4H-SiC in P6_3mc, Hf-on-Si substitution, 4H, Si(k) site, neutral charge state, defect concentration 1×10²⁰ cm⁻³, 300 K, RTA by r2SCAN + T-matrix and Boltzmann transport (remark: this method missed its lab check) → cut-off frequency below which phonon modes account for 50% of the lattice heat conduction 6.0 THz, MFP at the 50% point of the phonon thermal conductivity accumulation function 87 nm